Computed values

formula & case & theory & remark & result \\
\hline
amorphous mixed oxide of indium, gallium and zinc in the atomic proportions 1:2:1 & Ga atom (neighbours O at 1.81, 1.83, 1.83 and 1.89 Å; nearest metal Ga at 3.04 Å), defect-free, quenched sample 6 & HSE06 ΔSCF on r2SCAN geometries & not checked against measurements; a learned potential made the glass & ΔEB(Ga 2p) with respect to the pristine-film Ga average 0.22 eV \\
amorphous HfO₂/amorphous InGaZn₄O₇ heterostructure & Ga atom (bonded to 3 O at 1.81 to 2.21 Å and 1 N at 1.83 Å; bonded to the added N; 0.2 Å into the amorphous InGaZn4O7 from the interface) at an O vacancy with 2 N in place of 2 O beside it (charge +6; 1.3 Å into the amorphous InGaZn4O7 from the interface) in a stack & HSE06 ΔSCF & atoms' shifts narrowly missed their lab check; one small model of the interface; includes a wider rearrangement of the stack; an unsure alignment; atoms move off their sites; the defect has rebonded away from its first site & Ga 2p binding energy shift relative to the average inside the defect-free amorphous InGaZn₄O₇ 0.69 eV \\
non-crystalline Ga-Zn oxide of metal composition Ga:Zn = 1:2 & Ga atom (neighbours O at 1.81, 1.84, 1.89 and 1.96 Å; nearest metal Zn at 2.78 Å; 2.93 Å from the defect) at interstitial H (charge +1; as a hydroxyl; nearest metals Ga at 2.4 Å, Zn at 2.5 Å, Zn at 2.6 Å, Zn at 2.8 Å and Ga at 2.9 Å) & LAK ΔSCF on r2SCAN geometries & not checked against measurements; a learned potential made the glass; includes a lasting rearrangement of the glass; without the cell's charged background, about 0.2 eV higher per unit of positive charge & ΔEB(Ga 2p) with respect to the pristine-film Ga average 0.49 eV \\
non-crystalline Ga-Zn oxide of metal composition Ga:Zn = 5:1 & Ga atom (with a share of the trapped electrons; neighbours O at 1.84, 1.90 and 1.91 Å; nearest metal Ga at 2.44 Å; 4.29 Å from the defect) at interstitial H (charge -1; as a hydroxyl; nearest metals Ga at 2.2 Å, Zn at 2.5 Å, Ga at 2.5 Å, Ga at 2.7 Å and Ga at 3.1 Å) & HSE06 ΔSCF on r2SCAN geometries & not checked against measurements; a learned potential made the glass; metals trap two of the electrons; includes a lasting rearrangement of the glass; without the cell's charged background, about 0.2 eV higher per unit of positive charge & ΔEB(Ga 2p) with respect to the pristine-film Ga average -1.31 eV \\
non-crystalline Ga-Zn oxide of metal composition Ga:Zn = 2:1 & Ga atom (neighbours O at 1.83, 1.85 and 1.94 Å; H at 1.58 Å; nearest metal Ga at 2.95 Å; 1.58 Å from the defect) at interstitial H (charge -1; as H on metal; nearest metals Ga at 1.6 Å, Zn at 2.1 Å, Zn at 2.8 Å, Ga at 2.9 Å and Zn at 3.5 Å) & r2SCAN ΔSCF & not checked against measurements; a learned potential made the glass; usually not the lowest form at this charge; includes a lasting rearrangement of the glass; without the cell's charged background, about 0.2 eV higher per unit of positive charge & ΔEB(Ga 2p) with respect to the pristine-film Ga average -0.22 eV \\
amorphous Ga₂O₃ & Ga atom (neighbours O at 1.93, 1.96, 1.96, 2.01 and 2.23 Å; H at 1.64 Å; nearest metal Ga at 2.90 Å; 1.64 Å from the defect) at interstitial H (charge -1; as H on metal; nearest metals Ga at 1.6 Å, Ga at 2.0 Å, Ga at 2.7 Å, Ga at 2.9 Å and Ga at 2.9 Å) & HSE06 ΔSCF on r2SCAN geometries & not checked against measurements; a learned potential made the glass; usually not the lowest form at this charge; without the cell's charged background, about 0.2 eV higher per unit of positive charge & ΔEB(Ga 2p) with respect to the pristine-film Ga average -0.61 eV \\
amorphous mixed oxide of indium, gallium and zinc in the atomic proportions 4:2:3 & Ga atom (neighbours O at 1.91, 1.93, 1.98, 2.00 and 2.13 Å; H at 1.73 Å; nearest metal Ga at 2.72 Å; 1.73 Å from the defect) at an O vacancy with one H 2.8 Å away (charge -1; as H on metal; the missing O was bonded to 3 In; the metals nearest to the vacant site are In at 1.9 Å, In at 2.0 Å, In at 2.5 Å, In at 3.1 Å and In at 3.2 Å) & HSE06 ΔSCF on r2SCAN geometries & not checked against measurements; a learned potential made the glass; metals trap two of the electrons, and in HSE06 such forms are almost never as stable as charge +1; without the cell's charged background, about 0.2 eV higher per unit of positive charge & ΔEB(Ga 2p) with respect to the pristine-film Ga average -0.57 eV \\
non-crystalline In-Ga oxide of metal composition In:Ga = 1:2 & Ga atom (neighbours O at 1.79, 1.89 and 1.90 Å; H at 1.53 Å; nearest metal Ga at 3.06 Å; 1.53 Å from the defect) at interstitial H (charge -1; as H on metal; nearest metals Ga at 1.5 Å, Ga at 1.9 Å, Ga at 2.8 Å, In at 3.0 Å and Ga at 3.1 Å) & r2SCAN ΔSCF & not checked against measurements; a learned potential made the glass; usually not the lowest form at this charge; without the cell's charged background, about 0.2 eV higher per unit of positive charge & ΔEB(Ga 2p) with respect to the pristine-film Ga average 0.05 eV \\